First-principles data

| Compound | Symmetry | System | observed | Method | Remark | Result |
|---|---|---|---|---|---|---|
| trigonal K2AlF6 | No. 164 | (10-10) slab, 9.7 Å film | - | HISS | doubtful: a missing or small moment may come from starting with too little spin, or none | calculated band gap 0.00 eV |
| monoclinic Ag3Al | No. 15 | - | Ag3Al (Mn type (cP20), P4332): density 8.7 g/cm³ | r²SCAN | - | lattice constant a 9.975 Å; lattice constant b 5.670 Å; lattice constant c 5.086 Å; density 8.710 g/cm³; mean distance to the nearest neighbour 2.760 Å; β of the conventional cell 111.6 ° |
| trigonal SnSi3C2Ge2 | No. 156 | neutral carbon vacancy (site 1 of 4), 48-atom cell, from the pure elements | - | HSE | doubtful: it includes the strain energy of another functional's geometry | defect formation energy 0.70 eV |
| orthorhombic Fe2CoNi | No. 47 | - | - | r²SCAN | - | net moment 1.96 μB/atom |
| tetragonal nickel aluminate (NiAl2O4) | No. 141 | palladium-for-aluminum substitution, 1 in 8 | - | HSE | doubtful: the cell isn't fully relaxed | density of states within about 0.4 eV of the Fermi level 0.000 states/eV per atom; net spin moment of the cell 7 μB; largest spin moment on one atom 1.728 μB |
| trigonal Sc9Al3O2 | No. 164 | zinc-for-aluminum substitution (site 1 of 2), 1 in 6 | - | r²SCAN | - | lattice constant a 6.212 Å; lattice constant c 7.616 Å; mean distance from the doped site to its 12 nearest neighbours 3.102 Å; change in volume per atom -0.388 % |
| Ca6GaAl | I4/mmm | (100) surface, 7.9 Å film | - | r²SCAN | - | work function 3.00 eV |
| cubic NpCo2 | No. 227 | - | ordered moment 0.5 μB (Laves phase, polycrystal, for Np, 5 K, field-induced ferromagnetic state above 25 kOe, neutron diffraction) | r²SCAN | doubtful | density of states within about 0.4 eV of the Fermi level 1.617 states/eV per atom; spin polarisation near the Fermi level 60.70 %; largest spin moment on one atom 3.573 μB |